Calculated properties

Calculations on a Sb-on-Sn substitution in CoB2SnO6 (R-3) (1 in 4) with DFT (PBEsol) yield a substitution energy of 1.8 eV.
With PET-OMAD-S (machine-learned potential), we obtain for a Sb-on-Au substitution in Hf2AuN (P63/mmc) (1 in 8) a substitution energy of 0.1 eV.
With DFT-LDA, we obtain for a Bi-on-Mg substitution in magnesium tetraboride (Pnma) (1 in 8) (remark: doubtful: it includes the strain energy of another functional's geometry) a substitution energy of 4.5 eV.
Calculations on Au substituting for W in 2H-WS2 (P63/mmc) (1 in 8) with OFR2 (remark: doubtful: it includes the strain energy of another functional's geometry) yield a substitution energy of 6.3 eV.
With DFT (r2SCAN), we obtain for an Au-on-Cu substitution in Ti2CuAl3 (P3m1) (1 in 4) a substitution energy of -0.8 eV.
Calculations on an In-on-Hg substitution in HgAt2 (P42/nmc) (1 in 8) with r2SCAN+D4 yield a substitution energy of -0.1 eV.
With rVV10, we obtain for S substituting for Te in V3Te2 (I4/mmm) (1 in 10) a substitution energy of -1.4 eV.
Calculations on a Ta-on-Ru substitution in Sr3CoRuO6 (R-3c) (1 in 4) with r2SCAN+rVV10 yield a substitution energy of -6.2 eV.
With DFT-LDA, we obtain for an As-on-Bi substitution (next to 1 Sb and 5 Se) in Bi3SbSe3 (P21/m) (1 in 12) (remark: doubtful: it includes the strain energy of another functional's geometry) a substitution energy of 0.8 eV.
With SevenNet-0 (machine-learned potential), we obtain for a Pb-on-Ag substitution (next to 8 Ag, 2 Al and 2 In) in Ag6InAl (P4/mmm) (1 in 24) a substitution energy of 0.7 eV.
Calculations on a Sb-on-Ge substitution in Mg2AgGeTe4 (I-42m) (1 in 5) with r2SCAN+SOC (remark: doubtful: it includes the strain energy of another functional's geometry) yield a substitution energy of 0.2 eV.
With DFT (r2SCAN), we obtain for an O-on-N substitution in Fe3PtN (R-3m) (1 in 7) a substitution energy of -1.1 eV.
Calculations on Mo substituting for Si (12-fold site) in TiSi2 (C2/c) (1 in 20) with DFT (PBEsol) yield a substitution energy of 1.5 eV.
Calculations on an I-on-Te substitution (next to 1 Cd and 3 Hg) in Cd3HgS2Te2 (R3m) (1 in 8) with MACE-MPA-0 (machine-learned potential) yield a substitution energy of -0.2 eV.
Calculations on a Zn-on-Ag substitution in BaSr2Ag6 (P6/mmm) (1 in 18) with hybrid DFT (HSE06) (remark: doubtful: it includes the strain energy of another functional's geometry) yield a substitution energy of 0.1 eV.
Calculations on an As-on-Si substitution in Ga2SiTe (I-42d) (1 in 8) with MACE-MPA-0 (machine-learned potential) yield a substitution energy of -0.8 eV.
Calculations on a Cl-on-S substitution in titanium(II) sulfide (P-6m2) (1 in 27) with DFT (PBEsol) yield a substitution energy of 1.4 eV.
Calculations on a Hf-on-Ti substitution in Ti2WAl (Fm-3m) (1 in 16) with DFT (PBEsol) yield a substitution energy of 0.4 eV.
With PET-OMat-S (machine-learned potential), we obtain for an Al-on-Hf substitution (8-fold site) in Hf5Si3 (P63/mcm) (1 in 20) a substitution energy of 0.9 eV.
Calculations on a Lu-on-Ba substitution (12-fold site) in Ba3SrNb2O9 (P-3m1) (1 in 9) with WC (remark: doubtful: it includes the strain energy of another functional's geometry) yield a substitution energy of 1.5 eV.
With WC, we obtain for a Pd-on-Mg substitution in wolframite-type magnesium molybdate (P2/c) (1 in 4) (remark: doubtful: it includes the strain energy of another functional's geometry) a substitution energy of 6.2 eV.
Calculations on a Hf-on-Ti substitution in Ti2NbTa2C5 (R-3m) (1 in 8) with DFT (PBEsol) yield a substitution energy of 0.0 eV.
With DFT (r2SCAN), we obtain for a Pt-on-Ru substitution in modified-fluorite ruthenium oxide (1 in 8) a substitution energy of 1.6 eV.
Calculations on a N-on-O substitution (next to 4 La) in La2Ir2O7 (Fd-3m) (1 in 28) with DFT (PBEsol) yield a substitution energy of 4.5 eV.